manganese iron cobalt boride (MnFeCo2B2) [Fmm2, No. 42] was studied in GGA-PBEsol, where its magnetic moment equals 0.78 μB/atom. Within GGA-PBEsol, a film with its surfaces parallel to the (010) planes of titanium ruthenium oxide (TiRuO4) (thickness ≈ 13 Å, indexed as {110} in the underlying tetragonal cell, Se substituted for the outermost O) is found to have a magnetic moment of 0.12 μB/atom. Within DFT-LDA, intermetallic PdNi [R-3m, No. 166] is found to have a magnetic moment of 0.53 μB/atom. Within GGA-PBE, a film with its surfaces parallel to the (111) planes of nickel silicide (NiSi2) (thickness ≈ 9 Å, Mo substituted for the outermost Si) is found to have a magnetic moment of 0.46 μB/atom. A (001) film of MgZnO2 (about 11 Å thick, with Mn for the outermost Zn) was studied in GGA-PBEsol, where its magnetic moment equals 0.49 μB/atom. the intermetallic TiAu3 (100) surface [I4/mmm, No. 139] (4.3-Å-thick slab) was studied in GGA-PBEsol, where its magnetic moment equals 0.17 μB/atom. Within DFT-LDA, NiO8ICl [R3, No. 146] is found to have a magnetic moment of 0.18 μB/atom. A film with its surfaces parallel to the (001) planes of intermetallic PtAl (thickness ≈ 10 Å, Co substituted for the outermost Al) was studied in GGA-PBE, where its magnetic moment equals 0.29 μB/atom.